DFT results

Within vdW-DF-cx, Zn₂Cd₃O₅ [R3̄m] is found to have a density of states within about 0.4 eV of the Fermi energy of 0.024 states/eV per atom.

A neutral Sb monovacancy in InGaSbBi [R3m] (supercell of 28 atoms) was studied in r2SCAN+D4, where its density of states within about 0.4 eV of the Fermi energy equals 0.287 states/eV per atom.

Within DFT (LDA), a neutral Te vacancy (site 4 of 7) in WMo3STe7 [Pm] (48-atom cell) is found to have a density of states within about 0.4 eV of the Fermi energy of 0.381 states/eV per atom.

MoNbN₂ [P6̄m2] was studied in DFT (PBEsol), where its density of states within about 0.4 eV of the Fermi energy equals 0.401 states/eV per atom.

Within DFT (PBEsol), tantalum carbide [P6₃mc] is found to have a density of states within about 0.4 eV of the Fermi energy of 0.416 states/eV per atom.

FeVN₂ [P4̄m2] was studied in DFT (PBEsol), where its density of states within about 0.4 eV of the Fermi energy equals 0.820 states/eV per atom, its near-EF spin polarization equals -1.75 % and its maximum spin magnetic moment on a single atom equals 0.285 μB.

CuSnO₂ [P4mm] was studied in DFT (r2SCAN) (remark: doubtful), where its density of states within about 0.4 eV of the Fermi energy equals 0.343 states/eV per atom.

N substituting for O (6-fold site) in SrCu2O3 [Pmmn] (16.7% N) was studied in WC, where its density of states within about 0.4 eV of the Fermi energy equals 0.371 states/eV per atom.

Within DFT (PBEsol), Ti₂CSn MAX phase [P6₃/mmc] is found to have a density of states within about 0.4 eV of the Fermi energy of 0.478 states/eV per atom.

A neutral lattice vacancy in iron [Fm3̄m] (supercell of 27 atoms) was studied in DFT (PBEsol) (remark: doubtful), where its density of states within about 0.4 eV of the Fermi energy equals 1.506 states/eV per atom, its near-EF spin polarization equals 1.14 %, its net μ_spin per cell equals 3.402 μB and its maximum spin magnetic moment on a single atom equals 1.128 μB.

A substitutional Mg impurity at the Li site (site 2 of 2) in FeMnLi₂O₄ [Pmm2] (with 25% magnesium) was studied in DFT (PBEsol), where its density of states within about 0.4 eV of the Fermi energy equals 0.410 states/eV per atom, its near-EF spin polarization equals -50.58 %, its net μ_spin per cell equals 15 μB and its maximum spin magnetic moment on a single atom equals 3.736 μB.

Within DFT (PBEsol), a substitutional O impurity at the N site in NbTaCN [P3m1] (1/9 substitution) is found to have a density of states within about 0.4 eV of the Fermi energy of 0.462 states/eV per atom.

Within optB88-vdW, TaW3Se4Te4 [P3m1] is found to have a density of states within about 0.4 eV of the Fermi energy of 0.221 states/eV per atom.

C14 Mg₂Sr was studied in DFT (PBEsol), where its density of states within about 0.4 eV of the Fermi energy equals 0.735 states/eV per atom.

BiSbNi2 [P-6m2] was studied in DFT (PBEsol), where its density of states within about 0.4 eV of the Fermi energy equals 0.589 states/eV per atom and its BiNi–SbNi mixing energy (P63/mmc endmembers as reference) equals 9.526 meV atom⁻¹.

Within SCAN, WSiC₂ [P3m1] is found to have a density of states within about 0.4 eV of the Fermi energy of 0.367 states/eV per atom.